{"formula": "Sr3IrGa", "sg": "Pmmn", "case": "Mössbauer hyperfine parameters of 193Ir", "xc": "r2SCAN", "iridium quadrupole splitting Δ [mm/s]": 1.75, "V_zz at the Ir nucleus [×10²¹ V/m²]": 10.5, "EFG asymmetry parameter η at the Ir site": 0.71}
{"formula": "HfIrGa2", "sg": "Cmcm", "case": "Mössbauer hyperfine parameters of 193Ir", "xc": "r2SCAN", "iridium quadrupole splitting Δ [mm/s]": 2.83, "V_zz at the Ir nucleus [×10²¹ V/m²]": 17.5, "EFG asymmetry parameter η at the Ir site": 0.56}
{"formula": "La2RhAuGa", "sg": "P2_1/m", "case": "Mössbauer hyperfine parameters of 197Au", "xc": "r2SCAN", "gold quadrupole splitting Δ [mm/s]": 1.83, "V_zz at the Au nucleus [×10²¹ V/m²]": 17.1, "EFG asymmetry parameter η at the Au site": 0.19}
{"formula": "PdAu2F8", "sg": "P2_1/c", "case": "Mössbauer hyperfine parameters of 197Au", "xc": "r2SCAN", "gold quadrupole splitting Δ [mm/s]": -2.66, "V_zz at the Au nucleus [×10²¹ V/m²]": -25.0, "EFG asymmetry parameter η at the Au site": 0.17}